Computed values

Within HSEsol, a neutral missing Ga atom (V$_{Ga}$) (next to 3 P) in Ga$_{4}$NP$_{2}$Sb [P3m1] (32-atom simulation cell) is found to have a mean density of states in a window of roughly ±0.4 eV centred on E$_{F}$ of 0.114 states/eV per atom. Within DFT-HSE06, substitutional Ni on the Pt site (Ni$_{Pt}$) in L12 MnPt$_{3}$ [Pm$\bar{3}$m] (1 in every 24 substituted) is found to have a mean density of states in a window of roughly ±0.4 eV centred on E$_{F}$ of 0.462 states/eV per atom, a DOS spin polarization near E$_{F}$ of 3.66 %, a total spin magnetic moment of the cell of 41.17 μB and a maximum local spin moment of 4.346 μB. Within SG4, substitutional Hf on the Y site (Hf$_{Y}$) in YCoSi [P4/nmm] (1 in every 8 substituted) is found to have a mean density of states in a window of roughly ±0.4 eV centred on E$_{F}$ of 0.820 states/eV per atom. A neutral Cu vacancy (site 1 of 2) in CaPd6Cu6 [C2/m] (26-atom cell) was studied in DFT-r2SCAN (remark: doubtful: the average over energy may be far from the value at the Fermi level itself, and can even change the other way), where its mean density of states in a window of roughly ±0.4 eV centred on E$_{F}$ equals 0.395 states/eV per atom. Pt substituting for Sn in RuSn2 [I4/mcm] (1 in 16) was studied in DFT-HSE06, where its mean density of states in a window of roughly ±0.4 eV centred on E$_{F}$ equals 0.438 states/eV per atom. Within DFT-PBEsol, a neutral Ge-on-Al antisite in EuAl2Ge2 [P-3m1] (30-atom cell) is found to have a mean density of states in a window of roughly ±0.4 eV centred on E$_{F}$ of 1.362 states/eV per atom, a DOS spin polarization near E$_{F}$ of 87.36 %, a total spin magnetic moment of the cell of 41.52 μB and a maximum local spin moment of 6.747 μB. Within r2SCAN+rVV10, substitutional Cu on the Co site (Cu$_{Co}$) in CoNi [R$\bar{3}$m] (25% Cu doping) is found to have a mean density of states in a window of roughly ±0.4 eV centred on E$_{F}$ of 0.969 states/eV per atom, a DOS spin polarization near E$_{F}$ of -70.79 %, a total spin magnetic moment of the cell of 8.283 μB and a maximum local spin moment of 1.952 μB. Substitutional Au on the Pd site (Au$_{Pd}$) in PdNiGe [P4/nmm] (25% Au doping) was studied in HSE12s, where its mean density of states in a window of roughly ±0.4 eV centred on E$_{F}$ equals 0.306 states/eV per atom. Within DFT (LDA), Pd$_{2}$Sn [Pnma] is found to have a mean density of states in a window of roughly ±0.4 eV centred on E$_{F}$ of 0.355 states/eV per atom. Within DFT-PBEsol, neutral O in an interstitial position (O$_{i}$) in CrNbCN [P4/mmm] (32-atom simulation cell) is found to have a mean density of states in a window of roughly ±0.4 eV centred on E$_{F}$ of 0.439 states/eV per atom, a total spin magnetic moment of the cell of 0.005 μB and a maximum local spin moment of 2.122 μB. Substitutional Zn on the Mn site (Zn$_{Mn}$) in MnAu$_{3}$Cu$_{4}$ [Pmma] (1 in every 4 substituted) was studied in BEEF-vdW, where its mean density of states in a window of roughly ±0.4 eV centred on E$_{F}$ equals 0.362 states/eV per atom, its DOS spin polarization near E$_{F}$ equals -18.68 %, its total spin magnetic moment of the cell equals 12.16 μB and its maximum local spin moment equals 3.863 μB. Li substituting for Cu in L10 AuCu [P4/mmm] (1 in 16) was studied in HISS, where its mean density of states in a window of roughly ±0.4 eV centred on E$_{F}$ equals 0.219 states/eV per atom. Within DFT-PBEsol, substitutional In on the Ru site (In$_{Ru}$) in Ru$_{2}$NiAg [Cmmm] (1 in every 18 substituted) is found to have a mean density of states in a window of roughly ±0.4 eV centred on E$_{F}$ of 1.355 states/eV per atom. Within HISS, a neutral missing Pd atom (V$_{Pd}$) (site 1 of 3) in Ca$_{2}$Pd$_{4}$CuAs$_{3}$ [P$\bar{4}$m2] (30-atom simulation cell) is found to have a mean density of states in a window of roughly ±0.4 eV centred on E$_{F}$ of 0.369 states/eV per atom. Within DFT-r2SCAN, Ti$_{5}$Nb$_{3}$CN$_{7}$ [Cm] is found to have a mean density of states in a window of roughly ±0.4 eV centred on E$_{F}$ of 0.401 states/eV per atom. Within r2SCAN+rVV10, a neutral Pt vacancy (next to 4 Ni, 6 Pt and 2 Si) in Pt5Ni2Si [Pbam] (32-atom cell) is found to have a mean density of states in a window of roughly ±0.4 eV centred on E$_{F}$ of 0.701 states/eV per atom, a DOS spin polarization near E$_{F}$ of -44.82 %, a total spin magnetic moment of the cell of 10.69 μB and a maximum local spin moment of 1.104 μB. Within DFT-PBEsol, MoPt$_{2}$Ge$_{3}$ [Pmc2$_{1}$] is found to have a mean density of states in a window of roughly ±0.4 eV centred on E$_{F}$ of 0.255 states/eV per atom. Substitutional Si on the Ge site (Si$_{Ge}$) in La$_{3}$GeS$_{2}$ [P$\bar{3}$m1] (1 in every 4 substituted) was studied in DFT-PBEsol, where its mean density of states in a window of roughly ±0.4 eV centred on E$_{F}$ equals 0.566 states/eV per atom. Within DFT (LDA), a neutral missing Ni atom (V$_{Ni}$) in D019 trinickel aluminide (24-atom simulation cell) is found to have a mean density of states in a window of roughly ±0.4 eV centred on E$_{F}$ of 1.060 states/eV per atom, a DOS spin polarization near E$_{F}$ of -15.54 % and a maximum local spin moment of 0.162 μB. A neutral missing Hf atom (V$_{Hf}$) in HfTi$_{5}$C$_{3}$N$_{3}$ [P4mm] (48-atom simulation cell) was studied in DFT-r2SCAN, where its mean density of states in a window of roughly ±0.4 eV centred on E$_{F}$ equals 0.263 states/eV per atom. Within DFT-r2SCAN, Ni substituting for Hf in Hf2Si [I4/mcm] (6.25% Ni) is found to have a mean density of states in a window of roughly ±0.4 eV centred on E$_{F}$ of 0.556 states/eV per atom. Within optB88-vdW, TiPtSi [P63mc] is found to have a mean density of states in a window of roughly ±0.4 eV centred on E$_{F}$ of 0.435 states/eV per atom. Within DFT (LDA), Zr2VSe6 [C2/m] is found to have a mean density of states in a window of roughly ±0.4 eV centred on E$_{F}$ of 0.523 states/eV per atom, a DOS spin polarization near E$_{F}$ of 54.57 % and a maximum local spin moment of 1.057 μB. Substitutional Mn on the Zr site (Mn$_{Zr}$) (next to 4 Mo and 9 Zr) in Zr$_{5}$Mo [P4/mmm] (1 in every 20 substituted) was studied in DFT-PBEsol, where its mean density of states in a window of roughly ±0.4 eV centred on E$_{F}$ equals 1.385 states/eV per atom, its DOS spin polarization near E$_{F}$ equals 0.15 %, its total spin magnetic moment of the cell equals 0.370 μB and its maximum local spin moment equals 0.705 μB. Within GAM, YPdSn [P31m] (remark: doubtful: it relaxed to a cell whose proportions differ from the given one's by over 8%) is found to have a mean density of states in a window of roughly ±0.4 eV centred on E$_{F}$ of 0.464 states/eV per atom. Substitutional Sb on the Te site (Sb$_{Te}$) (next to 2 Ti and 1 Zr) in ZrTiSe$_{3}$Te [Pm] (1 in every 4 substituted) was studied in HSE06+D3(BJ), where its mean density of states in a window of roughly ±0.4 eV centred on E$_{F}$ equals 0.207 states/eV per atom. A neutral Co-on-Ru antisite (site 1 of 4) in Ru7CoAl8 [Cmmm] (32-atom cell) was studied in mBEEF, where its mean density of states in a window of roughly ±0.4 eV centred on E$_{F}$ equals 0.669 states/eV per atom. Co$_{2}$PdNi$_{6}$ [C2/m] was studied in DFT-PBEsol, where its mean density of states in a window of roughly ±0.4 eV centred on E$_{F}$ equals 1.291 states/eV per atom, its DOS spin polarization near E$_{F}$ equals -67.32 % and its maximum local spin moment equals 1.803 μB. Within DFT-r2SCAN, a neutral missing Pt atom (V$_{Pt}$) (site 5 of 5) in Pt$_{12}$GaSn$_{3}$ [P4/mmm] (32-atom simulation cell) is found to have a mean density of states in a window of roughly ±0.4 eV centred on E$_{F}$ of 0.376 states/eV per atom. Within DFT (LDA), a neutral Ga-on-Au antisite (Ga$_{Au}$) in TiAuZnGa [Pmmm] (32-atom simulation cell) is found to have a mean density of states in a window of roughly ±0.4 eV centred on E$_{F}$ of 0.573 states/eV per atom. Within mBEEF, Sn$_{2}$GeSi$_{9}$ [P3m1] is found to have a mean density of states in a window of roughly ±0.4 eV centred on E$_{F}$ of 0.073 states/eV per atom. A neutral Ti vacancy (site 2 of 3) in ZrTi5C6 [P-3m1] (48-atom cell) was studied in DFT (LDA) (remark: doubtful: the cell's symmetry or starting geometry may have kept it from a lower structure), where its mean density of states in a window of roughly ±0.4 eV centred on E$_{F}$ equals 0.248 states/eV per atom.